Computed values

formula & symmetry & method & result \\
\hline
Rh$_2$PdZn$_3$ & P4/mmm & r2SCAN & nearest-neighbour bond length d(Rh–Zn) 2.57 angstrom; nearest-neighbour bond length d(Pd–Zn) 2.63 angstrom \\
Rb$_{11}$O$_5$Br & C2/m & r2SCAN+rVV10 & nearest-neighbour bond length d(Rb–O) 2.58 angstrom; nearest-neighbour bond length d(Rb–Br) 3.56 angstrom \\
LiMg$_2$Pt$_5$ & I4/mmm & r2SCAN & nearest-neighbour bond length d(Li–Pt) 2.75 angstrom; nearest-neighbour bond length d(Mg–Pt) 2.75 angstrom; Pt–Pt nearest-neighbor distance 2.75 angstrom \\
H$_{8}$Sr$_{2}$Th & Immm, orthorhombic & r2SCAN & H–H nearest-neighbor distance 2.22 angstrom; nearest-neighbour bond length d(Th–H) 2.31 angstrom; nearest-neighbour bond length d(Sr–H) 2.41 angstrom \\